DFT results

Formula & System & Functional & Remark & Change in adsorption energy from the clean surface (positive if weaker) [eV] \\
\hline
Ni(CO)$_{4}$/NiAl(110) adsorption system (Al/Ni-terminated, 12.8 Al/nm² preadsorbed) & simulation cell of 0.94 nm² in the surface plane & optB88-vdW//rev-vdW-DF2 & the same calculation in rev-vdW-DF2 missed its lab check on clean surfaces; the surface itself rearranges; an adsorbed state may be short-lived; it binds differently on the clean surface & -0.37 \\
CH2CH2OH adsorbed on Ru(0001) precovered with 1.9 (EtCp) per nm² & 1.59 nm² cell & r2SCAN+rVV10//rev-vdW-DF2 & the same calculation in rev-vdW-DF2 missed its lab check on clean surfaces; the clean surface's cell may differ in width & 0.26 \\
H2 adsorbed on Mo(110) precovered with 1.8 CH2CHCH2 per nm² & 1.12 nm² cell & r2SCAN+rVV10//rev-vdW-DF2 & the same calculation in rev-vdW-DF2 missed its lab check on clean surfaces; it may split as it lands & 0.00 \\
MeCp-precovered Ir(111) (1.2 ligands/nm²) with adsorbed H$_{2}$ & simulation cell of 1.61 nm² in the surface plane & rev-vdW-DF2 & this method missed its lab check on clean surfaces; the clean surface's cell may differ in width & -0.04 \\